## cubic yttrium oxide, Si atom occupying an Y lattice site neighboring a N atom occupying an O lattice site, charge -1, spin 1/2, on the Y site with 6 O at a mean 2.28 Å, about C1 symmetry, nucleus: Si with 3 O at 1.69 to 1.73 Å and 1 N at 1.74 Å, part of the defect, 3.77 Å from the atom with the most spin
PBEsol on HSE06 geometries results
remark: this charge is never the stable one; the isotropic part lacks core polarization
isotropic HFCC of ²⁹Si: -22.7 MHz
²⁹Si dipolar hyperfine coupling T (A∥ = a_iso + 2T): -0.72 MHz

## diamond cubic Si in Fd-3m, Au on Si's site next to Se on Si's site, charge 0, spin 1/2, about Cs symmetry, nucleus: Au with 3 Si at 2.35 to 2.37 Å and 1 Se at 2.76 Å, part of the defect and with the most spin
HSE06 results
remark: transition-metal guests' couplings missed their lab check; sensitive to the k-mesh; the orbital term is left out, and may be large
isotropic part of the ¹⁹⁷Au hyperfine tensor: -45.6 MHz
¹⁹⁷Au hyperfine anisotropy parameter (A_∥ − a_iso)/2: 20.8 MHz

## beryllium-doped HfO2 in the polar Pca2_1 phase, Be on 3.12% of cation sites with compensating V_O on 1.56% of O sites, Hf31BeO63 SQS (one configuration), (111) film strained biaxially by -2%, collective polarization reversal, anions crossing the cation planes, Pbcm-mediated
LDA results
remark: the same calculation in r2SCAN+rVV10 missed its lab check; real films switch at far lower fields
forward intrinsic coercive field (maximum-slope estimate from the switching path): 22.4 MV/cm
homogeneous-switching coercive field from the path's steepest slope, backward: 17.6 MV/cm

## AlH(CH3) adsorbed on the Cp-precovered, Al/Ni-terminated NiAl(110) surface (3.7 Cp/nm²), A = 1.64 nm²
r²SCAN+rVV10//rev-vdW-DF2 results
remark: the same calculation in rev-vdW-DF2 missed its lab check on clean surfaces; the clean surface's cell may differ in width
change in adsorption energy relative to the clean surface (positive = weaker binding): 0.66 eV